First-principles data

## Al8InNa7K8Rb8F48 (space group Fm-3m)
DFT-r2SCAN results
E_ST (hole): 1.72 eV
self-trapped hole (STH) level above E_v: 3.48 eV

## GaNbSi22O48 (space group C2)
r²SCAN+rVV10 results
E_ST (hole): 1.14 eV
self-trapped hole (STH) level above E_v: 2.59 eV

## TiDy12Si11O41 (space group Cm)
DFT-r2SCAN results
E_ST (hole): 1.47 eV
self-trapped hole (STH) level above E_v: 3.16 eV

## PaBO4 (space group I41/amd)
DFT-r2SCAN results
E_ST (hole): 0.27 eV
self-trapped hole (STH) level above E_v: 1.10 eV

## forsterite (Mg2SiO4)
DFT-r2SCAN results
E_ST (hole): 0.74 eV
self-trapped hole (STH) level above E_v: 2.14 eV

## Nb4O11 (space group P1)
DFT-r2SCAN results
E_ST (hole): 0.96 eV
self-trapped hole (STH) level above E_v: 2.06 eV

## BaTeO3 (space group P21/m)
DFT-r2SCAN results
E_ST (hole): 0.49 eV
self-trapped hole (STH) level above E_v: 1.56 eV

## SnGe2O6 (space group P4_2/mnm)
DFT-r2SCAN results
E_ST (hole): 0.20 eV
self-trapped hole (STH) level above E_v: 1.21 eV